{"formula": "ScTiO", "sg": "P3m1", "case": "no spin", "xc": "r2SCAN", "ΔH_f [eV/atom]": -1.98}
{"formula": "V4GaC2", "sg": "P63/mmc", "case": "compare: mixture", "xc": "BEEF-vdW against the same mixture relaxed again", "BEEF-vdW energy relative to the mixture of competing phases [meV/atom]": 2}